Computed values

BaFe4Sb2O12 [I4/m] by r2SCAN+U shifted to the HSE06 gap → E_onset (direct absorption, α = 1/μm) 3.67 eV, computed excess of the optical onset over the energy gap 0.10 eV, E_onset (direct absorption, α = 10/μm) 3.88 eV, direct absorption coefficient at 589 nm 0.00 per μm, ideal PCE at 0.5 μm absorber thickness (direct transitions only) 0.7 %
C15H12Br2N2O3 [Cc] by r2SCAN+rVV10 shifted to the HSE06 gap → E_onset (direct absorption, α = 1/μm) 3.27 eV, computed excess of the optical onset over the energy gap 0.09 eV, E_onset (direct absorption, α = 10/μm) 3.29 eV, direct absorption coefficient at 589 nm 0.00 per μm, ideal PCE at 0.5 μm absorber thickness (direct transitions only) 2.4 %
CaLaAgS3 [Cmcm] by r2SCAN shifted to the HSE06 gap → E_onset (direct absorption, α = 1/μm) 3.03 eV, computed excess of the optical onset over the energy gap 0.40 eV, E_onset (direct absorption, α = 10/μm) 3.67 eV, direct absorption coefficient at 589 nm 0.00 per μm, ideal PCE at 0.5 μm absorber thickness (direct transitions only) 4.2 %
sodium orthoborate [P21/c] by r2SCAN shifted to the HSE06 gap → E_onset (direct absorption, α = 1/μm) 5.86 eV, computed excess of the optical onset over the energy gap 1.03 eV, E_onset (direct absorption, α = 10/μm) 6.61 eV, direct absorption coefficient at 589 nm 0.00 per μm, ideal PCE at 0.5 μm absorber thickness (direct transitions only) 0.0 %
NaGeNbO5 [C2/c] by r2SCAN shifted to the HSE06 gap → E_onset (direct absorption, α = 1/μm) 4.80 eV, computed excess of the optical onset over the energy gap 0.32 eV, E_onset (direct absorption, α = 10/μm) 5.13 eV, direct absorption coefficient at 589 nm 0.00 per μm, ideal PCE at 0.5 μm absorber thickness (direct transitions only) 0.0 %
Ca2GaSbO6 [P21/c] by r2SCAN shifted to the HSE06 gap → E_onset (direct absorption, α = 1/μm) 4.63 eV, computed excess of the optical onset over the energy gap 0.35 eV, E_onset (direct absorption, α = 10/μm) 5.02 eV, direct absorption coefficient at 589 nm 0.00 per μm, ideal PCE at 0.5 μm absorber thickness (direct transitions only) 0.0 %
quartz-type boron arsenate [P3121] by r2SCAN shifted to the HSE06 gap → E_onset (direct absorption, α = 1/μm) 6.94 eV, computed excess of the optical onset over the energy gap 0.37 eV, E_onset (direct absorption, α = 10/μm) 7.43 eV, direct absorption coefficient at 589 nm 0.00 per μm, ideal PCE at 0.5 μm absorber thickness (direct transitions only) 0.0 %
tungsten trioxide [Cmcm] by r2SCAN shifted to the HSE06 gap → E_onset (direct absorption, α = 1/μm) 3.85 eV, computed excess of the optical onset over the energy gap 1.06 eV, E_onset (direct absorption, α = 10/μm) 3.95 eV, direct absorption coefficient at 589 nm 0.00 per μm, ideal PCE at 0.5 μm absorber thickness (direct transitions only) 0.7 %
BiHP4O12 [P-1] by r2SCAN shifted to the HSE06 gap → E_onset (direct absorption, α = 1/μm) 6.72 eV, computed excess of the optical onset over the energy gap 0.03 eV, E_onset (direct absorption, α = 10/μm) 6.82 eV, direct absorption coefficient at 589 nm 0.00 per μm, ideal PCE at 0.5 μm absorber thickness (direct transitions only) 0.0 %
CaEuBr4 [P2/m] by r2SCAN+rVV10 shifted to the HSE06 gap → E_onset (direct absorption, α = 1/μm) 3.39 eV, computed excess of the optical onset over the energy gap 0.06 eV, E_onset (direct absorption, α = 10/μm) 7.62 eV, direct absorption coefficient at 589 nm 0.00 per μm, ideal PCE at 0.5 μm absorber thickness (direct transitions only) 1.8 %
Cs2TeO3 [P321] by r2SCAN+rVV10 shifted to the HSE06 gap → E_onset (direct absorption, α = 1/μm) 4.86 eV, computed excess of the optical onset over the energy gap 0.17 eV, E_onset (direct absorption, α = 10/μm) 4.90 eV, direct absorption coefficient at 589 nm 0.00 per μm, ideal PCE at 0.5 μm absorber thickness (direct transitions only) 0.0 %
C12H18N2O2 [P21/c] by r2SCAN+rVV10 shifted to the HSE06 gap → E_onset (direct absorption, α = 1/μm) 6.18 eV, computed excess of the optical onset over the energy gap 0.07 eV, E_onset (direct absorption, α = 10/μm) 6.20 eV, direct absorption coefficient at 589 nm 0.00 per μm, ideal PCE at 0.5 μm absorber thickness (direct transitions only) 0.0 %
CsKCdCl4 (cesium potassium cadmium chloride) [P21/m] by r2SCAN+rVV10 shifted to the HSE06 gap → E_onset (direct absorption, α = 1/μm) 5.34 eV, computed excess of the optical onset over the energy gap 0.07 eV, E_onset (direct absorption, α = 10/μm) 6.00 eV, direct absorption coefficient at 589 nm 0.00 per μm, ideal PCE at 0.5 μm absorber thickness (direct transitions only) 0.0 %
LaHCl2 [P63/mmc] by r2SCAN+rVV10 shifted to the HSE06 gap → E_onset (direct absorption, α = 1/μm) 5.69 eV, computed excess of the optical onset over the energy gap 0.00 eV, E_onset (direct absorption, α = 10/μm) 5.71 eV, direct absorption coefficient at 589 nm 0.00 per μm, ideal PCE at 0.5 μm absorber thickness (direct transitions only) 0.0 %
Na2NbPN4 [I-4] by r2SCAN shifted to the HSE06 gap → E_onset (direct absorption, α = 1/μm) 4.01 eV, computed excess of the optical onset over the energy gap 0.41 eV, E_onset (direct absorption, α = 10/μm) 4.11 eV, direct absorption coefficient at 589 nm 0.00 per μm, ideal PCE at 0.5 μm absorber thickness (direct transitions only) 0.0 %
TlYGeCl6 [P312] by r2SCAN+rVV10 shifted to the HSE06 gap → E_onset (direct absorption, α = 1/μm) 4.77 eV, computed excess of the optical onset over the energy gap 0.23 eV, E_onset (direct absorption, α = 10/μm) 4.80 eV, direct absorption coefficient at 589 nm 0.00 per μm, ideal PCE at 0.5 μm absorber thickness (direct transitions only) 0.0 %
RbTl2SmBr6 (rubidium thallium samarium bromide) [R3] by r2SCAN+rVV10 shifted to the HSE06 gap (remark: 4f levels left out) → E_onset (direct absorption, α = 1/μm) 4.88 eV, computed excess of the optical onset over the energy gap 0.16 eV, E_onset (direct absorption, α = 10/μm) 4.91 eV, direct absorption coefficient at 589 nm 0.00 per μm, ideal PCE at 0.5 μm absorber thickness (direct transitions only) 0.0 %
Sr3YbRhO6 [R-3c] by r2SCAN shifted to the HSE06 gap → E_onset (direct absorption, α = 1/μm) 3.64 eV, computed excess of the optical onset over the energy gap 0.01 eV, E_onset (direct absorption, α = 10/μm) 3.82 eV, direct absorption coefficient at 589 nm 0.00 per μm, ideal PCE at 0.5 μm absorber thickness (direct transitions only) 0.7 %
BaCaP4O12 [P21/c] by r2SCAN shifted to the HSE06 gap → E_onset (direct absorption, α = 1/μm) 8.24 eV, computed excess of the optical onset over the energy gap 0.67 eV, E_onset (direct absorption, α = 10/μm) 9.09 eV, direct absorption coefficient at 589 nm 0.00 per μm, ideal PCE at 0.5 μm absorber thickness (direct transitions only) 0.0 %
TlBeGaBr4 [P21/m] by r2SCAN+rVV10 shifted to the HSE06 gap → E_onset (direct absorption, α = 1/μm) 3.96 eV, computed excess of the optical onset over the energy gap 0.28 eV, E_onset (direct absorption, α = 10/μm) 4.35 eV, direct absorption coefficient at 589 nm 0.00 per μm, ideal PCE at 0.5 μm absorber thickness (direct transitions only) 0.1 %
Li2TlI2Br [P-4m2] by r2SCAN shifted to the HSE06 gap with spin–orbit coupling → E_onset (direct absorption, α = 1/μm) 3.74 eV, computed excess of the optical onset over the energy gap 0.73 eV, E_onset (direct absorption, α = 10/μm) 3.95 eV, direct absorption coefficient at 589 nm 0.00 per μm, ideal PCE at 0.5 μm absorber thickness (direct transitions only) 0.3 %
tristrontium silicate [I4/mcm] by r2SCAN shifted to the HSE06 gap → E_onset (direct absorption, α = 1/μm) 5.83 eV, computed excess of the optical onset over the energy gap 0.27 eV, E_onset (direct absorption, α = 10/μm) 6.81 eV, direct absorption coefficient at 589 nm 0.00 per μm, ideal PCE at 0.5 μm absorber thickness (direct transitions only) 0.0 %
C4H12Br4PtS2 [P21/c] by r2SCAN+rVV10 shifted to the HSE06 gap → E_onset (direct absorption, α = 1/μm) 2.94 eV, computed excess of the optical onset over the energy gap 0.15 eV, E_onset (direct absorption, α = 10/μm) 3.08 eV, direct absorption coefficient at 589 nm 0.00 per μm, ideal PCE at 0.5 μm absorber thickness (direct transitions only) 5.1 %
Rb3RuH7 (rubidium ruthenium hydride) [Fmm2] by r2SCAN shifted to the HSE06 gap → E_onset (direct absorption, α = 1/μm) 4.43 eV, computed excess of the optical onset over the energy gap 0.45 eV, E_onset (direct absorption, α = 10/μm) 5.43 eV, direct absorption coefficient at 589 nm 0.00 per μm, ideal PCE at 0.5 μm absorber thickness (direct transitions only) 0.0 %
Na2Cr(CO3)(PO4) [P21/m] by r2SCAN+U shifted to the HSE06 gap → E_onset (direct absorption, α = 1/μm) 5.52 eV, computed excess of the optical onset over the energy gap 0.22 eV, E_onset (direct absorption, α = 10/μm) 6.07 eV, direct absorption coefficient at 589 nm 0.00 per μm, ideal PCE at 0.5 μm absorber thickness (direct transitions only) 0.0 %
KTlReF6 [P-31c] by r2SCAN shifted to the HSE06 gap → E_onset (direct absorption, α = 1/μm) 4.34 eV, computed excess of the optical onset over the energy gap 0.71 eV, E_onset (direct absorption, α = 10/μm) 6.49 eV, direct absorption coefficient at 589 nm 0.00 per μm, ideal PCE at 0.5 μm absorber thickness (direct transitions only) 0.0 %
MgCdS2 (magnesium cadmium sulfide) [Pna21] by r2SCAN shifted to the HSE06 gap → E_onset (direct absorption, α = 1/μm) 3.34 eV, computed excess of the optical onset over the energy gap 0.02 eV, E_onset (direct absorption, α = 10/μm) 4.32 eV, direct absorption coefficient at 589 nm 0.00 per μm, ideal PCE at 0.5 μm absorber thickness (direct transitions only) 2.0 %
MnVF5 (manganese vanadium fluoride) [Immm] by r2SCAN+U shifted to the HSE06 gap → E_onset (direct absorption, α = 1/μm) 4.88 eV, computed excess of the optical onset over the energy gap 1.26 eV, E_onset (direct absorption, α = 10/μm) 6.10 eV, direct absorption coefficient at 589 nm 0.00 per μm, ideal PCE at 0.5 μm absorber thickness (direct transitions only) 0.1 %
pentasodium aluminate [Pmmn] by r2SCAN shifted to the HSE06 gap → E_onset (direct absorption, α = 1/μm) 4.54 eV, computed excess of the optical onset over the energy gap 0.47 eV, E_onset (direct absorption, α = 10/μm) 4.91 eV, direct absorption coefficient at 589 nm 0.00 per μm, ideal PCE at 0.5 μm absorber thickness (direct transitions only) 0.0 %
C14H15NO3 [P21] by r2SCAN+rVV10 shifted to the HSE06 gap → E_onset (direct absorption, α = 1/μm) 5.07 eV, computed excess of the optical onset over the energy gap 0.04 eV, E_onset (direct absorption, α = 10/μm) 5.10 eV, direct absorption coefficient at 589 nm 0.00 per μm, ideal PCE at 0.5 μm absorber thickness (direct transitions only) 0.0 %
alpha-lithium ditellurite by r2SCAN+rVV10 shifted to the HSE06 gap → E_onset (direct absorption, α = 1/μm) 4.56 eV, computed excess of the optical onset over the energy gap 0.11 eV, E_onset (direct absorption, α = 10/μm) 4.87 eV, direct absorption coefficient at 589 nm 0.00 per μm, ideal PCE at 0.5 μm absorber thickness (direct transitions only) 0.0 %
Rb2Mg3F8 [C2/m] by r2SCAN shifted to the HSE06 gap → E_onset (direct absorption, α = 1/μm) 8.58 eV, computed excess of the optical onset over the energy gap 0.24 eV, E_onset (direct absorption, α = 10/μm) 9.55 eV, direct absorption coefficient at 589 nm 0.00 per μm, ideal PCE at 0.5 μm absorber thickness (direct transitions only) 0.0 %